DFT results

| Crystal | System | Functional | Remark | Energy of the initial state relative to the neutral passivated site alone and H2O in the gas [eV] | Energy of the transition state relative to the neutral passivated site alone and H2O in the gas [eV] | Energy of the final state relative to the neutral passivated site alone and H2O in the gas [eV] |
|---|---|---|---|---|---|---|
| Si dangling bond with three C back bonds near the interface of SiO2 on 4H-SiC{0001} polar faces | 0.8 Å into the 4H-SiC from interface 1, the Si face, (0001), of 4H-SiC against SiO2, total charge 0, reaction: Si-Cl + H2O → Si-OH + HCl | HISS | one path at one site in one model; an end point may not be fully relaxed; not checked against measurements | 0.12 | 1.86 | -0.19 |